{"formula": "NbSnTe4", "sg": "P-3m1, trigonal", "xc": "PBE+D3(BJ)", "volume [Å^3/atom]": 28}